Calculated properties

Within SG4, Ta4MoVC6 (C2/m) (remark: doubtful: it includes the strain energy of another functional's geometry) is found to have an energy of formation of -0.5 eV/atom.

Within r²SCAN+D4, Ag2InBS4 (I-4, #82) is found to have an energy of formation of -0.5 eV/atom.